Simulation summary

formula & space group & functional & result \\
\hline
NdCu₄Al₈ & No. 139 & r2SCAN & mean atoms-in-molecules (AIM) basin volume for Nd 19.5 Å3; mean atoms-in-molecules (AIM) basin volume for Cu 18.2 Å3; mean atoms-in-molecules (AIM) basin volume for Al 13.3 Å3 \\
CaGaF₆ & No. 225 & r2SCAN & volume magnetization μ_0M 0.083 T; spin polarization at the Fermi level -100 % \\